Computed values

crystal; space group; case; expt.; theory; remark; result
tin disulfide; Fd-3m, cubic; ε_biax = +1% in the (001) plane; unstrained SnS2 (CdI2 type, P-3m1): smallest direct gap = 2.88 eV (single crystal, forbidden direct transitions, optical absorption); PBE+D3; -; theoretical smallest direct gap 1.196 eV
AlN4Y3; Cmmm, orthorhombic; Imma site ordering; -; PET-MAD-S 1.6 (machine-learned potential); -; energy relative to the Cmmm order -0.411 meV/atom
Al2Ga3InN3P3; P31m, trigonal; -; -; HSEsol; -; theoretical band gap 0.00 eV
ordered Hf0.5Ti0.5S2; Pc, monoclinic; -; -; PBE0; -; theoretical smallest direct gap 2.121 eV
B2 AuZn; Pm-3m, cubic; -; -; rVV10; without LO-TO splitting; highest zone-center phonon 126 cm⁻¹
ordered In0.5Ga0.5Te; -; 2D sheet; -; PBE+D3(BJ); doubtful; ionization energy 5.35 eV
AsMgNa; P4/nmm, tetragonal; under uniaxial strain of +1.5% in the [001] direction; -; LDA+SOC; -; theoretical band gap 0.65 eV
ordered Sn0.75Si0.25O2; P2/m, monoclinic; -; -; PBE; -; volume 11.4 Å³ per atom
MoCSi; I4mm; -; -; PET-MAD-S 1.6 (machine-learned potential); -; lowest optical phonon at the zone centre (negative if imaginary) 185.8 cm⁻¹
Cl8I3Sb; P-1, triclinic; under uniaxial strain of +1% in the [100] direction; -; r²SCAN+D3(BJ)-ATM; without LO-TO splitting; highest zone-center phonon 356 cm⁻¹
AlAsGa5P5; Cm, monoclinic; ε_biax = -0.5% in the (001) plane; -; LDA; -; theoretical band gap 0.49 eV
MoReS4; R3m, rhombohedral; P = 3 GPa; -; PBE+D3(BJ); -; "lattice constant a 3.115 Å; lattice constant c 34.77 Å; density 6.999 g/cm³; mean distance to the nearest neighbour 2.389 Å; shortest distance from S to its first shell of neighbours 2.382 Å; longest distance from S to its first shell of neighbours 2.404 Å"
palmierite-type Ba3Nb2O8; R-3m, rhombohedral; under uniaxial strain of +4.5% in the [1-100] direction; -; PBEsol; -; theoretical smallest direct gap 4.536 eV
PtSi; P63/mmc; -; -; PBE; -; "density of states within about 0.2 eV of the Fermi level 0.349 states/eV per atom; mean Fermi velocity 8.865 10⁵ m/s"
CoF6MnRb2; P4/mmm, tetragonal; -; -; PBE+U; -; largest spin moment on one atom 4.670 μB
Al2BGaN4; P3m1, trigonal; -; -; PBE0@PBE; -; theoretical band gap 5.31 eV